Calculated properties

LDA run on TaNbCN [Pmm2], +3% axial strain in the [010] direction finished: density of states N(E) averaged over approximately EF ± 0.2 eV = 0.558 states/eV per atom, average vF = 3.538 10⁵ m/s
LDA (VWN) run on hafnium ditelluride [P-3m1], pressurized to 2 GPa finished: density of states N(E) averaged over approximately EF ± 0.2 eV = 0.322 states/eV per atom, average vF = 5.790 10⁵ m/s
PBEsol run on ruthenium monosilicide [Fm-3m], pressurized to 4.5 GPa (remark: doubtful) finished: density of states N(E) averaged over approximately EF ± 0.2 eV = 0.244 states/eV per atom, average vF = 3.293 10⁵ m/s
PBEsol run on MoTiB2 [I41md], at the lattice parameters of MoMnB2 finished: density of states N(E) averaged over approximately EF ± 0.2 eV = 0.208 states/eV per atom